Computed values

Compound & Space group & Theory & Calculated band gap [eV] \\
\hline
LiBiHf2O6 & I-42m & r2SCAN & 2.75 \\